Computed values

InCrTaO6 in P42nm / r²SCAN+U / bulk modulus: 218 GPa
Na3In3SnS8 in R-3m / r²SCAN / bulk modulus: 46 GPa
AgAlGeSe4 in I-4 / r²SCAN+rVV10 / bulk modulus: 40 GPa
MgPd12Bi3 in P4/mmm / r²SCAN / bulk modulus: 142 GPa
Sc2Mn3Si4 in P21/c / r²SCAN / bulk modulus: 89 GPa
N3 Y2 Zr2 in C2/m / r²SCAN / bulk modulus: 159 GPa
In1 N1 Ti2 in R3m / r²SCAN / bulk modulus: 151 GPa
Ag1 Mn1 O7 P2 in P21/c / r²SCAN+U / bulk modulus: 78 GPa